| Crystal | Symmetry | Theory | Average volume per atom [Å3/atom] |
|---|---|---|---|
| BaNi2Sn2 | P4/nmm | DFT-r2SCAN | 22.2 |